optB88-vdW//r2SCAN+rVV10 run on pristine Ru(0001), tricarbonyl(2,3-dimethylbutadiene)ruthenium adsorbed on a full inhibitor layer of acetic acid (bound by AcOH → C2H3O2* + ½ H2; 7.6 per nm²), 1.57 nm² cell (remark: not checked against measurements) finished: molecular adsorption energy (negative if bound) = -0.57 eV
hybrid DFT (HSE06) run on β-Si3N4, missing silicon atom (v_Si), in its lowest form at each charge (remark: not checked against measurements) finished: relaxation volume (charge state -2, electron reservoir at the VBM) = -1.2 Å^3, trace of the relaxation volume tensor for q = -2, EF at the CBM = -5.6 Å^3, biaxial strain coefficient of the formation energy ((001) plane, tensile strain positive) in charge state -2, Fermi energy at the valence-band maximum = 118 meV/%, lowest slope of formation energy vs. tensile strain among defect orientations, uniaxial stress along [100], charge -2, Fermi level at the valence band maximum = -36 meV/%, formation energy change per unit tensile strain under [100] uniaxial stress, highest value over orientations, q = -2, EF at the valence band maximum = 98 meV/%
r2SCAN-D4//ωB97X-D3(BJ) run on gaseous SH, name: sulfanyl radical (remark: this method's mean absolute error is over its lab check's limit) finished: electron affinity (adiabatic) = 2.21 eV
rev-vdW-DF2 run on *CH3OH → *CH2OH + *H on t-WSi2(112) (tetragonal phase, Si-terminated) (remark: this method missed its lab check) finished: activation energy from the adsorbed reactant = 1.58 eV, energy of the activated complex relative to the reactant in the gas phase = 0.87 eV
HSE06 on r2SCAN+rVV10 geometries run on Mg-Si co-doped wurtzite GaN with 16.7% Mg and 16.7% Si on the cation sites, stress-free, one quasi-random Ga32Mg8Si8N48 cell, lowest unconstrained path found for polarization reversal in 48 formula units finished: calculated energy band gap (at the transition state) = 3.04 eV
rev-vdW-DF2//r2SCAN+rVV10 run on amorphous HfO2 with 6.7 OH/nm², reaction SiH4 → SiH3* + H*, 1.19 nm² cell (remark: not checked against measurements; one patch of a glass that a learned potential made; other bonds change too) finished: energy of the adsorbed products relative to the separated reactants = 0.45 eV
LAK on r2SCAN geometries run on amorphous In-Ga oxide (In:Ga = 1:1), O atom (bonded to 3 Ga; 2.46 Å from the defect) at an O vacancy holding one H (charge +1; as H on metal; the missing O was bonded to 2 In and 2 Ga; nearest metals In at 2.2 Å, Ga at 2.4 Å, Ga at 2.4 Å, In at 2.8 Å and Ga at 3.4 Å) (remark: such values missed their lab check; a learned potential made the glass) finished: oxygen-17 quadrupolar coupling C_Q = 6.27 MHz
RPBE//rev-vdW-DF2 run on formation of AlF* and CH3CH(CH2)CH3* from Al(CH3CH(CH2)CH3)F* on the RuAl(100) surface terminated by aluminum (remark: this method puts whole depositions too far uphill) finished: ΔE of reaction with adsorbates at infinite separation = 0.38 eV
LAK ΔSCF on r2SCAN geometries run on underdense amorphous InGaZnO4 of density 5.24 g/cm³, O atom (of a hydroxyl; neighbours Zn at 2.01 Å (which has 4 O), Zn at 2.10 Å (4 O), Zn at 2.19 Å (4 O); H at 0.988 Å; 0.99 Å from the defect) at interstitial H (charge -1; as a hydroxyl; nearest metals Zn at 2.4 Å, Zn at 2.5 Å, Zn at 2.6 Å, In at 3.1 Å and Ga at 3.3 Å) (remark: a learned potential made the glass; metals trap two of the electrons, and in HSE06 such forms are almost never as stable as charge +1; includes a lasting rearrangement of the glass; without the cell's charged background, about 0.2 eV higher per unit of positive charge) finished: ΔEB(O 1s) with respect to the pristine-film O average = 1.06 eV
r2SCAN+rVV10 run on methylated amorphous SiO2 with 2.8 Si-CH3/nm² and 1.4 OH/nm² (model of SiOCH), reaction O-H* + Ru(dmbd)(CO)3 → O-Ru(CO)3(dmbd·H)* (Ru(dmbd)(CO)3 = tricarbonyl(2,3-dimethylbutadiene)ruthenium) at a full inhibitor layer of (dimethylamino)trimethylsilane (bound by SiMe3(NMe2) + H* → SiC3H9* + C2H7N; 0.7 per nm²), 1.45 nm² cell (remark: an unconfirmed saddle; one patch of a glass that a learned potential made; the slab may have a lower form) finished: Bader charge on the reacting O atom in the transition state = -1.49 e, Bader charge on the reacting H atom in the transition state = 0.33 e, Bader charge on the reacting Ru atom in the transition state = 0.97 e, Bader charge on the reacting C atom in the transition state = -0.25 e
transition-state theory on HSE06-D3(BJ)//r2SCAN+rVV10 run on H-covered (000-1) surface of AlN, reaction Mg(C5H5)2(g) + H* → MgC5H5* + C5H6(g) (exchange with a surface group; the molecule's C atom bonds to the surface group's H atom, and the rest of the molecule stays on the surface) at a surface N atom, H on three top atoms in four, 1.00 nm² cell (remark: not checked against measurements; crowded by its periodic images) finished: log₁₀ of the first-order rate constant for crossing the barrier from an intermediate, in s⁻¹, at 1100 °C = 7.0, log₁₀ of the first-order rate constant for crossing the barrier from an intermediate, in s⁻¹, at 1350 °C = 7.8, log₁₀ of the first-order rate constant for crossing the barrier from an intermediate, in s⁻¹, at 1600 °C = 8.5
PBEsol on r2SCAN geometries run on CuAl2 (space group I4/mcm), Cr on Cu's site (remark: not checked against measurements) finished: dissolution energy of Cr with elemental bulk Cr and Cu as reference states = 1.12 eV
HSE06 on r2SCAN+rVV10 geometries run on P21/c ZrO2 co-doped with 3.12% Gd and 3.12% Sc on the cation sublattice, charge-compensated by vacancies on 1.56% of O sites, stress-free, one quasi-random Zr30GdScO63 cell (remark: not checked against measurements; 4f levels left out) finished: calculated energy band gap (counting any defect levels) = 5.12 eV
harmonic transition-state theory on RPBE//rev-vdW-DF2 run on reaction Al(dmap)(CH3)* → Al(CH3)* + dmap* on Cu(111), dmap: 1-dimethylamino-2-propoxide (remark: the saddle has no imaginary mode on a rigid slab; DFT didn't follow the whole path) finished: log10 kf(200 °C) in s⁻¹ = -7.9, log10 kf(300 °C) in s⁻¹ = -4.3, log10 kf(400 °C) in s⁻¹ = -1.8, log10 of the reverse rate constant in s⁻¹ at 300 °C, per site at unit coverages = 6.3
PBEsol on rescaled r2SCAN geometries run on Ir (space group Fm-3m), free-standing 1.16 nm thick (100) film, 6 atomic layers, with 6.7 O atoms/nm² adsorbed in an ordered layer on the top face finished: DOS(EF) normalised by the number of atoms in the conductor = 1.09 states/(eV atom)
LAK on r2SCAN geometries run on InAs (space group #216), 30° partial dislocation of Shockley type, Burgers vector 1/6⟨112⟩, line along ⟨110⟩, glide plane (111), core structure: glide set, with its core atoms paired along the line, dipole array with cores 21 Å apart (remark: the same calculation in HSE06 missed its lab check; the cell has little or no gap, so it may not be converged) finished: topmost filled level over both cores, measured from the top of the bulk valence band, at a bulk gap of 0.26 eV = 0.30 eV, lowest unoccupied state above the bulk valence band maximum, over both dislocation cores, for a bulk band gap of 0.26 eV = 0.33 eV
rev-vdW-DF2 run on decomposition of surface-bound N2H4 to surface-bound NH2NH and H on Mo(110) with 8.0 coadsorbed O atoms per nm², 1.12 nm² cell (remark: the barrier may be too high, as the path starts above the reactants' lowest state) finished: transition-state N–H bond length for the bond being broken = 1.33 Å, TS imaginary mode frequency with a frozen slab (absolute value) = 1237 cm⁻¹, net charge on the adsorbate at the saddle point (Bader partitioning) = -0.11 e, zero-point energy contribution to the forward activation barrier = -0.16 eV
optB88-vdW//rev-vdW-DF2 run on reaction Mo(N(CH3)2)2(NH)* + H* → Mo(N(CH3)2)(NH)* + HN(CH3)2* on Mo/N-terminated β-Mo2N(001) (remark: this method puts whole depositions too far uphill) finished: ΔE of reaction with adsorbates at infinite separation = 0.05 eV
B2GP-PLYP-D3(BJ)//ωB97X-D3(BJ) run on the gas-phase dissociative electron attachment e⁻ + CuMe → Cu + CH3⁻ (remark: not checked against measurements) finished: thermochemical threshold at 0 K = 2.43 eV
r2SCAN+rVV10 run on perovskite SrGeO3, stress-free, space group Pm-3m, pseudocubic axes a ≤ b ≤ c (remark: this method missed its lab check; its symmetry isn't settled) finished: soft-mode frequency (E ∥ a) = 183 cm⁻¹, soft-mode frequency along the b axis = 183 cm⁻¹, soft TO mode frequency for E ∥ c = 183 cm⁻¹
LAK on r2SCAN geometries run on amorphous 1:1:4 indium-gallium-zinc oxide, H atom (of a hydroxyl; nearest O at 0.981 and 1.89 Å; its O has Ga at 1.90 Å (which has 4 O), Zn at 2.04 Å (4 O)) at interstitial H (charge +1; as a hydroxyl; nearest metals Ga at 2.4 Å, Zn at 2.6 Å, In at 2.6 Å, Ga at 3.1 Å and Ga at 3.5 Å) (remark: such values missed their lab check, which had only other elements; a learned potential made the glass) finished: ²H QCC (C_Q) = 0.245 MHz, electric-field-gradient (EFG) asymmetry η = 0.04
ωB97X-D3(BJ) run on gaseous CuCl(OH), name: chloro(hydroxo)copper finished: d(Cu–Cl) = 2.064 Å, d(Cu–O) = 1.745 Å, θ(Cl–Cu–O) = 178 deg
rev-vdW-DF2 run on MoSi2 deposition via Mo(CO)6(g) + Si2H6(g) → MoSi2(s) + 6 CO(g) + 3 H2(g) (remark: this method missed its lab check, putting depositions too far uphill) finished: electronic energy change of the reaction, ΔE = 3.16 eV, reaction free energy ΔG(T = 200 °C, pi = 1 bar for each gas) = -1.55 eV, reaction free energy ΔG(T = 300 °C, pi = 1 bar for each gas) = -2.44 eV, reaction free energy ΔG(T = 400 °C, pi = 1 bar for each gas) = -3.32 eV
transition-state theory on rev-vdW-DF2//r2SCAN+rVV10 run on amorphous Al2O3 with 7.2 OH per nm², reaction O-H* + MoO2Cl2 → O-MoO2Cl* + HCl at a full inhibitor layer of butylamine (bound by BuNH2 + OH* → C4H10N* + H2O; 3.6 per nm²), less one molecule per cell,, 1.11 nm² cell, gas at 10 Pa (remark: not checked against measurements; one patch of a glass that a learned potential made; the separated products may be too high; the slab has a lower form; with estimated vibrations) finished: Arrhenius activation energy for desorption of the gaseous product at 400 °C = 0.57 eV, common logarithm of k_des in s⁻¹ for the volatile product at 400 °C = 11.4
LC-ωPBE-D3(BJ)/SMD//B3LYP-D4 run on the aqueous reaction H3PO4 + GeCl(OH)2(OGeH3) → P(O)(OH)2(OGeCl(OH)2) + GeH3(OH), undissociated molecules at 1 mol/L in pure water, no explicit solvent (remark: checked against only a few measurements) finished: G(products) − G(reactants) at 25 °C = 7.7 kJ/mol
r2SCAN with half a core hole run on amorphous 2:1:2 indium-gallium-zinc oxide, O atom (neighbours Zn at 1.93 Å (which has 4 O), Zn at 1.98 Å (4 O), Zn at 2.00 Å (4 O), In at 2.11 Å (5 O); 2.29 Å from the defect) at an O vacancy (charge +2; the missing O was bonded to 1 Ga and 3 Zn; nearest metals Ga at 1.8 Å, Zn at 2.0 Å, Zn at 2.2 Å, Zn at 2.7 Å and In at 3.6 Å), 1 eV broadening, energy scale calibrated to ZnO's measured peak (remark: such values missed their lab check; a learned potential made the glass) finished: O K-edge absorption onset at a cross section of 0.25 Mb = 531.89 eV, centroid energy of the O K-edge absorption spectrum between 528 and 548 eV = 538.69 eV, X-ray absorption peak energy Ep (O K edge, 1st of 2 peaks) = 533.6 eV, O K-edge NEXAFS peak energy (2nd peak out of 2) = 537.5 eV
r2SCAN+rVV10 run on GaN:Lu (16.7 cat%), layered hexagonal structure with the layers fixed flat, clamped to the wurtzite phase's (0001) plane at -1% biaxial strain, one quasi-random Ga40Lu8N48 cell (remark: the same calculation in HSE06 missed its lab check) finished: calculated energy band gap (counting any defect levels) = 2.22 eV
hybrid DFT (HSE06) run on isolated Pt adatom on an unsupported 1T-SnS2 monolayer finished: favored charge state with the Fermi energy at the gap centre = 0.00 e, stable charge state, max. = 1 e, stable charge state, min. = 0.00 e
ωB97M-V//r2SCAN+rVV10 run on amorphous Ta2O5 with 4.7 OH/nm², reaction C4H9S* → C4H8 + S* + H* at a full inhibitor layer of butanethiol (bound by BuSH + OH* → C4H9S* + H2O; 3.1 per nm²), 1.27 nm² cell (remark: r2SCAN+rVV10 missed its lab check on layers' densities and losses; one patch of a glass that a learned potential made; the slab has a lower form) finished: reaction barrier = 2.25 eV, reaction energy to the adsorbed products = 1.44 eV, energy of reaction to the separated products = 1.97 eV, E_des of the gaseous product = 0.54 eV
detailed balance with unit sticking on optB88-vdW//rev-vdW-DF2 run on SiI2 adsorbed on Si-terminated C54-TiSi2(111) (remark: the same calculation in rev-vdW-DF2 missed its lab check on binding energies; some starts fell apart, so it may be short-lived) finished: log10 k_des(200 °C) in s⁻¹ = -4.9, log10 k_des(300 °C) in s⁻¹ = -1.1, log10 k_des(400 °C) in s⁻¹ = 1.6
r2SCAN+rVV10 run on InMe3 adsorbed on Si(100)-(2×1), with one NH2 and one H on each dimer, and every NH2 on the same side of the row, coverage 0.85 per nm², intact finished: energy cost of deforming the surface to its adsorbed geometry = 0.18 eV, molecular deformation energy on adsorption = 0.10 eV, E_int between the deformed adsorbate and surface = -1.24 eV, nonlocal dispersion contribution to the adsorption energy = -0.31 eV
scalar-relativistic CCSD(T) run on isolated neutral Al–Nb diatomic system, lowest electronic state found, relative to the separate atoms (remark: not checked against measurements) finished: interaction energy at a separation of 0.25 Å = 6096.2 eV, interaction energy at a separation of 0.3 Å = 3970.8 eV, interaction energy at a separation of 0.35 Å = 2731.0 eV, interaction energy at a separation of 0.4 Å = 1965.0 eV, interaction energy at a separation of 0.45 Å = 1447.0 eV, interaction energy at a separation of 0.5 Å = 1061.7 eV